Crystal	Symmetry	Functional	Result
ordered BaHf$_{0.5}$Zr$_{0.5}$N$_{2}$	I-4, #82	GGA-PBEsol	cell volume per atom 18.7 Å3/atom
In$_{2}$CdSiO$_{6}$	R3, #146	DD-r2SCANH	calculated minimum direct band gap 4.288 eV